First-principles data

At the DFT-HSE06 level, tetragonal Sr$_3$BC$_2$H (P4/mmm) shows a calculated band gap of 0.00 eV.
According to DFT-HSE06, tetragonal Na$_5$CuO$_2$Te (P4/mmm) has a calculated band gap of 2.67 eV.